monoclinic HfO2 [P21/c], vacancy of Hf next to interstitial H / PBE0 (remark: the host may rearrange around v_Hf(-2)) / Eb for V_Hf^{-2} + H_i^{+1} -> (V_Hf–H_i)^{-1} (> 0 is attractive): 2.08 eV